According to r2SCAN+rVV10, IrSbTe in P2₁3, #198 has a ΔEf of -0.5 eV/atom. At the r2SCAN+rVV10 level, Cu₃TeI in P2₁, #4 shows a ΔEf of 0.0 eV/atom.